Computed values

Task: estimate the rev-vdW-DF2 result for EtSH adsorbed on W(110), with half a layer of O in threefold hollows (2×1) (coverage 0.88 per nm², intact) (remark: at best metastable, as a reacted form is lower in r2SCAN+rVV10).
Answer: shortest bond from adsorbate S to surface W 2.44 Å